{"formula": "1L-MoS2/1L-W0.25Mo0.75Se2", "xc": "HSE06 with r2SCAN's spin-orbit shift", "calculated lower sheet's gap [eV]": 1.78, "calculated upper sheet's gap [eV]": 2.07}
{"formula": "film of Pm-3m NbIr3(110) on Pnma YScO3(100)", "xc": "r2SCAN+rVV10", "shortest distance across [Å]": 1.96, "interface dipole [eV]": 0.567}